Formula  System  Method  Remark  Reaction energy relative to isolated adsorbed species, without coadsorbate interactions [eV]
the reaction HCOOH* → HCOO* + H* on Ru(0001) precovered with 1.3 cod per nm²  1.59 nm² cell, cod: 1,5-cyclooctadiene  optB88-vdW//rev-vdW-DF2  not checked against measurements  -1.14
decomposition of CH2CCC* to CHCCC* and H* on the Sc/Si-terminated (010) surface of ScSi indexed with c < a < b  -  r²SCAN+rVV10//rev-vdW-DF2  not checked against measurements  0.42
H2* dissociation to 2 H* on CoAl(110) (Al/Co termination, 3.3 N(CH3)2/nm² precoverage)  slab area 0.91 × 10⁻¹⁴ cm² per cell  rev-vdW-DF2  not checked against measurements  -1.40
reaction Hacac* → acac* + H* on Al/Cu-terminated η2-CuAl(001) (axes b < c < a)  Hacac: acetylacetone (enol), acac: acetylacetonate  r²SCAN+rVV10//rev-vdW-DF2  not checked against measurements  -0.20